First-principles data

isolated copper adatom at a B step on Cu(111) by transition-state theory on RPBE with r2SCAN+rVV10's prefactor (remark: the same calculation in r2SCAN+rVV10 missed its lab check on barriers) => edge-diffusion jump rate per path along the base of the step at 25 °C 2.6e+07 s⁻¹, edge-diffusion jump rate per path along the base of the step at 100 °C 2.6e+08 s⁻¹, edge-diffusion jump rate per path along the base of the step at 250 °C 3.5e+09 s⁻¹, edge-diffusion jump rate per path along the base of the step at 400 °C 1.5e+10 s⁻¹
lone rhodium adatom at an A step on Rh(111) whose edge has antimony in every second site by transition-state theory on PBEsol (remark: the same calculation in r2SCAN+rVV10 missed its lab check on barriers; the adatom is metastable, as it's lower once it enters or rearranges the surface; the added element's arrangement is assumed) => edge-diffusion jump rate per path along the base of the step at 25 °C 19 s⁻¹, edge-diffusion jump rate per path along the base of the step at 100 °C 3600 s⁻¹, edge-diffusion jump rate per path along the base of the step at 250 °C 1.4e+06 s⁻¹, edge-diffusion jump rate per path along the base of the step at 400 °C 3.9e+07 s⁻¹